EBCHDRu/HCOOH thermal ALD process for Ru on Ru(101̄1), doses: 10 Pa for 2 s then 100 Pa for 10 s, with 5 s purges, PhEt: ethylbenzene, chd: 1,3-cyclohexadiene | a mean-field microkinetic model on optB88-vdW//rev-vdW-DF2 (worse than guessing on published processes) (remark: this model missed its lab check; the model has no sink for the precursor's carbon, so any that stays limits growth; no growth of Ru, with solid C favoured; that may be false, as this functional puts deposition too far uphill; not yet steady) | net growth per cycle (GPC) of Ru at 100 °C 0.00 atoms/nm²